Computed values

interstitial H near the Si(111)/SiO₂ interface, 0.1 Å into the amorphous SiO2 from interface 2, bonded to 2 Si at charge +1, bonded to 1 Si at charge -1 by r2SCAN (remark: one site in one model; the same calculation in HSE06 missed its lab check) => energy of the +1/-1 charge transition level above the valence-band maximum of silicon 0.64 eV